Rb3Sr3IrO8 (space group R-3m) by r²SCAN -> states at Fermi level with spin-orbit coupling 0.41 per eV per atom
C4H6N2O6 (space group P-1) by r2SCAN+rVV10 -> gap slope with pressure -69.8 meV/GPa, calculated gap slope with log volume 1.21 eV, calculated least direct gap slope with log volume 1.45 eV, hydrostatic bulk modulus 17.3 GPa